Computed values

Calculations on GaBNSb (P3m1, No. 156) (+3.6% shear strain between [11-20] and [1-100]) with DFT (PBEsol) yield a mean NN distance of 1.849 Å, a minimum first-shell coordination distance d_min of B of 1.554 Å and a longest center-to-vertex distance in the B coordination polyhedron of 1.554 Å.
With DFT (PBEsol), we obtain for Li4AlTaO6 (Amm2, No. 38) (+3% biaxial strain in the (100) plane, other dimensions held) a mean NN distance of 1.891 Å, a minimum first-shell coordination distance d_min of Li of 1.991 Å and a longest center-to-vertex distance in the Li coordination polyhedron of 2.210 Å.
Calculations on calcite-type gallium borate (R-3c, No. 167) (+3% biaxial strain in the (10-10) plane, other dimensions held) with r2SCAN meta-GGA yield a mean NN distance of 1.510 Å, a minimum first-shell coordination distance d_min of Ga of 2.006 Å and a longest center-to-vertex distance in the Ga coordination polyhedron of 2.076 Å.
With DFT (PBEsol), we obtain for Ag2H2OSe (Pm, No. 6) (+3% shear strain between [010] and [100]) a mean NN distance of 1.566 Å, a minimum first-shell coordination distance d_min of Ag of 2.168 Å and a longest center-to-vertex distance in the Ag coordination polyhedron of 2.360 Å.
Calculations on BaRu2P2 (I4/mmm) (on the lattice of BaFe2P2) with DFT (PBEsol) yield a mean NN distance of 2.451 Å and a mean bond length between the Ru site and its 4 nearest neighbours of 2.263 Å.
With DFT (PBEsol), we obtain for GeSiO4 (I-4m2, No. 119) (on the lattice of ZrSiO4) a mean NN distance of 1.895 Å and a mean bond length between the Ge site and its 6 nearest neighbours of 1.980 Å.
Calculations on SnSi3 (R3m) (on the lattice of GeSi3) with r2SCAN meta-GGA yield a mean NN distance of 2.321 Å and a mean bond length between the Sn site and its 4 nearest neighbours of 2.451 Å.
Calculations on CrN (chromium nitride) (P-6m2, No. 187) (+2.4% biaxial strain in the (11-20) plane, other dimensions held) with DFT (PBE) yield a mean NN distance of 2.047 Å, a minimum first-shell coordination distance d_min of Cr of 2.047 Å and a longest center-to-vertex distance in the Cr coordination polyhedron of 2.069 Å.
Calculations on Pb3Si3N8 (Pm, No. 6) (on the lattice of Ge3Si3N8) with DFT (PBEsol) yield a mean NN distance of 1.789 Å and a mean bond length between the Pb site and its 4 nearest neighbours of 2.072 Å.
With PBE+D3(BJ), we obtain for Mo2S3Se (P3m1, No. 156) (+1% uniaxial strain along [1-100], other dimensions held) a mean NN distance of 2.423 Å, a minimum first-shell coordination distance d_min of Mo of 2.398 Å and a longest center-to-vertex distance in the Mo coordination polyhedron of 2.525 Å.
With r2SCAN meta-GGA, we obtain for Sc2TaVO8 (I-4) (+3% biaxial strain in the (001) plane, other dimensions held) a mean NN distance of 1.886 Å, a minimum first-shell coordination distance d_min of O of 1.741 Å and a longest center-to-vertex distance in the O coordination polyhedron of 2.227 Å.
With DFT (PBEsol), we obtain for K2CoI4 (P21/m, No. 11) (+1.6% biaxial strain in the (001) plane, other dimensions held) a mean NN distance of 2.826 Å, a minimum first-shell coordination distance d_min of Co of 2.538 Å and a longest center-to-vertex distance in the Co coordination polyhedron of 2.545 Å.
Calculations on HfZrGeTiO8 (I-4, No. 82) (on the lattice of HfZrGeSiO8) with DFT (PBE) yield a mean NN distance of 1.857 Å and a mean bond length between the Ti site and its 4 nearest neighbours of 1.845 Å.
Calculations on HfLu (P-6m2) (on the lattice of HfZr) with DFT (PBE) yield a mean NN distance of 3.165 Å and a mean bond length between the Lu site and its 12 nearest neighbours of 3.191 Å.
With DFT (PBE), we obtain for CsMn2P2 (I4/mmm, No. 139) (-2.25% biaxial strain in the (110) plane, other dimensions held) a mean NN distance of 2.519 Å, a minimum first-shell coordination distance d_min of Mn of 2.263 Å and a longest center-to-vertex distance in the Mn coordination polyhedron of 2.263 Å.
Calculations on Ta2Al3C4 (P63/mmc) (on the lattice of Zr2Al3C4) with r2SCAN meta-GGA yield a mean NN distance of 2.091 Å and a mean bond length between the Ta site and its 6 nearest neighbours of 2.375 Å.
With DFT (PBE), we obtain for Ba2CaIrO6 (Fm-3m, No. 225) (+2.4% uniaxial strain along [001], other dimensions held) (remark: not the ground state) a mean NN distance of 2.195 Å, a minimum first-shell coordination distance d_min of Ca of 2.277 Å and a longest center-to-vertex distance in the Ca coordination polyhedron of 2.353 Å.
Calculations on TiO2 (titanium dioxide) (Pca21, No. 29) (on the lattice of HfO2) with DFT (PBE) (remark: doubtful) yield a mean NN distance of 1.852 Å and a mean bond length between the Ti site and its 7 nearest neighbours of 2.154 Å.
With DFT (PBE), we obtain for IrWO5 (Amm2, No. 38) (+1.6% biaxial strain in the (001) plane, other dimensions held) a mean NN distance of 1.927 Å, a minimum first-shell coordination distance d_min of W of 1.806 Å and a longest center-to-vertex distance in the W coordination polyhedron of 2.046 Å.
Calculations on WSnS4 (P-6m2, No. 187) (on the lattice of WReS4) with r2SCAN+D3(BJ) yield a mean NN distance of 2.445 Å and a mean bond length between the Sn site and its 6 nearest neighbours of 2.481 Å.
With rev-vdW-DF2, we obtain for SnGe3Se2Te2 (Pm, No. 6) (-1.5% biaxial strain in the (001) plane, other dimensions held) a mean NN distance of 2.705 Å, a minimum first-shell coordination distance d_min of Sn of 2.771 Å and a longest center-to-vertex distance in the Sn coordination polyhedron of 2.824 Å.
Calculations on a nanosheet of InTe (indium monotelluride) (on the lattice of InSe) with DFT (PBEsol) yield a mean NN distance of 2.757 Å, a thickness d from the bottommost to the topmost atom of 5.835 Å and a mean bond length between the Te site and its 3 nearest neighbours of 2.772 Å.
Calculations on MnCoFe3Ni3 (P-4m2, No. 115) (on the lattice of MnCoPt3Ni3) with DFT (PBE) yield a mean NN distance of 2.580 Å and a mean bond length between the Fe site and its 12 nearest neighbours of 2.672 Å.
With DFT (PBE), we obtain for SrFeNO2 (P4/mmm, No. 123) (+2% biaxial strain in the (001) plane, other dimensions held) a mean NN distance of 2.077 Å, a minimum first-shell coordination distance d_min of N of 1.796 Å and a longest center-to-vertex distance in the N coordination polyhedron of 1.796 Å.